Computed values

Calculations on Ni$_3$CuZn$_4$ [I4/mmm, no. 139] with r2SCAN yield an ε$_2$^inter(0.5 eV) of 37, an ε$_2$^inter(0.75 eV) of 27, an ε$_2$^inter(1 eV) of 20, an ε$_2$^inter(1.25 eV) of 18, an ε$_2$^inter(1.5 eV) of 17 and an ε$_2$^inter(2 eV) of 11.